DFT results

Compound & System & Functional & Remark & Standard Gibbs energy change at 25 °C [kJ/mol] \\
\hline
aqueous conversion of [Pb(C6H5N3)(H2O)4]²⁺ (roughly square pyramidal, singlet, ligand bound by 1 ring N, protonated at ring N) to [Pb(C6H5N3)(H2O)3]²⁺ (seesaw, singlet, ligand bound by 1 ring N, protonated at ring N) & balanced by liquid water; ligand, in any protonation state: benzotriazole & PBE0-D3(BJ)/SMD//B3LYP-D4 with no outer waters & not checked against measurements & 0.7 \\
aqueous conversion of [Hf(H2NSO3)(OH)3(H2O)2] (distorted octahedral, singlet, ligand bound by 1 sulfuryl O) to [Hf(H2NSO3)(OH)3(H2O)3] (pentagonal bipyramidal, singlet, ligand bound by 1 sulfuryl O) & balanced by liquid water; ligand, in any protonation state: sulfamate & r2SCAN-D4/SMD//B3LYP-D4 with no outer waters & not checked against measurements & 26.2 \\
aqueous conversion of [Ti(H2NSO3)(OH)3(H2O)2] (distorted octahedral, singlet, ligand bound by 1 amide N) to [Ti(H2NSO3)(OH)3(H2O)] (octahedral, singlet, ligand bound by 1 amide N and 1 sulfuryl O) & balanced by liquid water; ligand, in any protonation state: sulfamate & ωB97M-V/SMD//B3LYP-D4 with no outer waters & not checked against measurements & -9.4 \\
aqueous conversion of [Ge(C3H2O4)2(H2O)2] (octahedral, singlet, ligand bound by 4 carboxyl O) to [Ge(C3H2O4)(C3H3O4)(OH)(H2O)2] (octahedral, singlet, ligand bound by 3 carboxyl O, protonated at carboxyl O) & balanced by liquid water; ligand, in any protonation state: malonate & PBE0-D3(BJ)/SMD//B3LYP-D4 with no outer waters & not checked against measurements & 5.6 \\
aqueous conversion of [MoO3(C2H4NO2)(H2O)]⁻ (distorted octahedral, singlet, ligand bound by 1 amine N and 1 carboxyl O) to [MoO3(C2H4NO2)]⁻ (trigonal bipyramidal, singlet, ligand bound by 1 amine N and 1 carboxyl O) & balanced by liquid water; ligand, in any protonation state: glycinate & r2SCAN-D4/SMD//B3LYP-D4 with no outer waters & not checked against measurements & -4.8 \\
aqueous conversion of [Ti(C6H11NO4)(OH)2] (octahedral, singlet, ligand bound by 1 alcohol O, 1 alcohol OH, 1 amine N and 1 carboxyl O, protonated at coordinated alcohol O) to [Ti(C6H10NO4)(OH)(H2O)] (octahedral, singlet, ligand bound by 2 alcohol O, 1 amine N and 1 carboxyl O) & balanced by liquid water; ligand, in any protonation state: bicinate & ωB97M-V/SMD//B3LYP-D4 with 12 explicit outer waters and a learned potential's vibrations & not checked against measurements; unsure by about 10 kJ/mol & 8.0 \\
aqueous conversion of [FeF2(OH)(H2O)3] (distorted octahedral, sextet) to [FeF2(OH)(H2O)] (tetrahedral, sextet) & balanced by liquid water & r2SCAN-D4/SMD//B3LYP-D4 with no outer waters & not checked against measurements & 11.9 \\
the aqueous conversion of [Fe(CH3N5)2(OH)2(H2O)2]⁺ (octahedral, sextet, ligand bound by 2 ring N, protonated at ring N ×2) to [Fe(CH2N5)(CH3N5)(OH)(H2O)3]⁺ (octahedral, sextet, ligand bound by 2 ring N, protonated at ring N) & balanced by liquid water; ligand, in any protonation state: 5-aminotetrazolate & ωB97M-V/SMD//B3LYP-D4 with 12 explicit outer waters and a learned potential's vibrations & not checked against measurements; unsure by about 10 kJ/mol & 3.0 \\
aqueous conversion of [Al(HO2)2(H2O)4]⁺ (octahedral, singlet, ligand bound by 2 O, protonated at O ×2) to [Al(HO2)2(H2O)3]⁺ (trigonal bipyramidal, singlet, ligand bound by 2 O, protonated at O ×2) & balanced by liquid water; ligand, in any protonation state: peroxide & PBE0-D3(BJ)/SMD//B3LYP-D4 with no outer waters & not checked against measurements & 13.2 \\
the aqueous conversion of [CeCl(H2O)7]²⁺ (dodecahedral, doublet) to [CeCl(H2O)8]²⁺ (capped square antiprismatic, doublet) & balanced by liquid water & LC-ωPBE-D3(BJ)/SMD//B3LYP-D4 with no outer waters & not checked against measurements & 3.0 \\
aqueous conversion of [Co(C2H6O7P2)(H2O)4] (octahedral, quartet, ligand bound by 2 phosphoryl O, protonated at alcohol O and phosphoryl O ×2) to [Co(C2H6O7P2)(H2O)5] (octahedral, quartet, ligand bound by 1 phosphoryl O, protonated at alcohol O and phosphoryl O ×2) & balanced by liquid water; ligand, in any protonation state: 1-hydroxyethane-1,1-diphosphonate & ωB97M-V/SMD//B3LYP-D4 with no outer waters & not checked against measurements & 9.6 \\
the aqueous conversion of [NbOF(OH)3(H2O)]⁻ (distorted octahedral, singlet) to [NbO2F(OH)]⁻ (tetrahedral, singlet) & balanced by liquid water & ωB97M-V/SMD//B3LYP-D4 with no outer waters & not checked against measurements & 21.2 \\
aqueous conversion of [MoCl2(OH)4]²⁻ (octahedral, triplet) to [MoOCl2(OH)2]²⁻ (trigonal bipyramidal, singlet) & balanced by liquid water & LC-ωPBE-D3(BJ)/SMD//B3LYP-D4 with no outer waters & not checked against measurements & 25.9 \\
aqueous conversion of [Ca(NH3)(H2O)7]²⁺ (square antiprismatic, singlet) to [Ca(NH3)(H2O)5]²⁺ (octahedral, singlet) & balanced by liquid water & LC-ωPBE-D3(BJ)/SMD//B3LYP-D4 with no outer waters & not checked against measurements & -2.3 \\
aqueous conversion of [In(C6H8N3O2)(H2O)3]²⁺ (octahedral, singlet, ligand bound by 1 amine N, 1 carboxyl O and 1 ring N, protonated at ring N) to [In(C6H10N3O2)(OH)2(H2O)3]²⁺ (octahedral, singlet, ligand bound by 1 carboxyl O, protonated at amine N and ring N ×2) & balanced by liquid water; ligand, in any protonation state: L-histidinate & ωB97M-V/SMD//B3LYP-D4 with 12 explicit outer waters and a learned potential's vibrations & not checked against measurements; unsure by about 10 kJ/mol; a structure keeps a stray imaginary mode & 29.0 \\
aqueous conversion of [Cu(C4H4O4)(H2O)5] (octahedral, doublet, ligand bound by 1 carboxyl O) to [Cu(C4H4O4)(H2O)2] (square planar, doublet, ligand bound by 2 carboxyl O) & balanced by liquid water; ligand, in any protonation state: succinate & PBE0-D3(BJ)/SMD//B3LYP-D4 with no outer waters & not checked against measurements & -7.1 \\
aqueous conversion of [Pb(NO3)(H2O)4]⁺ (roughly square pyramidal, singlet, ligand bound by 1 O) to [Pb(NO3)(H2O)4]⁺ (pentagonal pyramidal, singlet, ligand bound by 2 O) & ligand, in any protonation state: nitrate & r2SCAN-D4/SMD//B3LYP-D4 with no outer waters & not checked against measurements & -8.1 \\
aqueous conversion of [Zn(C2H6O2)(H2O)4]²⁺ (octahedral, singlet, ligand bound by 2 alcohol OH, protonated at coordinated alcohol O ×2) to [Zn(C2H6O2)(H2O)5]²⁺ (octahedral, singlet, ligand bound by 1 alcohol OH, protonated at alcohol O and coordinated alcohol O) & balanced by liquid water; ligand, in any protonation state: ethylene glycol & r2SCAN-D4/SMD//B3LYP-D4 with no outer waters & not checked against measurements & 10.5 \\
aqueous conversion of [La(C4H4O6)(H2O)7]⁺ (capped square antiprismatic, singlet, ligand bound by 2 carboxyl O, protonated at alcohol O ×2) to [La(C4H4O6)(H2O)6]⁺ (tricapped trigonal prismatic, singlet, ligand bound by 2 alcohol OH and 1 carboxyl O, protonated at coordinated alcohol O ×2) & balanced by liquid water; ligand, in any protonation state: L-tartrate & LC-ωPBE-D3(BJ)/SMD//B3LYP-D4 with no outer waters & not checked against measurements & -8.6 \\
the aqueous conversion of [Zn(C2H4NO2)2(H2O)2] (octahedral, singlet, ligand bound by 2 amine N and 2 carboxyl O) to [Zn(C2H4NO2)2] (tetrahedral, singlet, ligand bound by 2 amine N and 2 carboxyl O) & balanced by liquid water; ligand, in any protonation state: glycinate & LC-ωPBE-D3(BJ)/SMD//B3LYP-D4 with no outer waters & not checked against measurements & -15.9 \\
aqueous conversion of [Al(C2H3O2)(OH)(H2O)4]⁺ (octahedral, singlet, ligand bound by 1 carboxyl O) to [Al(C2H3O2)(OH)(H2O)3]⁺ (octahedral, singlet, ligand bound by 2 carboxyl O) & balanced by liquid water; ligand, in any protonation state: acetate & ωB97M-V/SMD//B3LYP-D4 with no outer waters & not checked against measurements & 0.9 \\
the aqueous conversion of [Fe(C2H8NO)2(OH)2(H2O)2]³⁺ (octahedral, sextet, ligand bound by 2 alcohol OH, protonated at amine N ×2 and coordinated alcohol O ×2) to [Fe(C2H7NO)(C2H8NO)(OH)(H2O)3]³⁺ (octahedral, sextet, ligand bound by 1 alcohol O and 1 alcohol OH, protonated at amine N ×2 and coordinated alcohol O) & balanced by liquid water; ligand, in any protonation state: ethanolamine & LC-ωPBE-D3(BJ)/SMD//B3LYP-D4 with no outer waters & not checked against measurements & -3.2 \\
aqueous conversion of [Ce(OH)(H2O)7]²⁺ (dodecahedral, doublet) to [Ce(OH)(H2O)6]²⁺ (pentagonal bipyramidal, doublet) & balanced by liquid water & ωB97M-V/SMD//B3LYP-D4 with no outer waters & not checked against measurements & 1.4 \\
the aqueous conversion of [Sn(OH)2(H2O)4]²⁺ (octahedral, singlet) to [Sn(OH)2(H2O)5]²⁺ (pentagonal bipyramidal, singlet) & balanced by liquid water & LC-ωPBE-D3(BJ)/SMD//B3LYP-D4 with no outer waters & not checked against measurements & 19.0 \\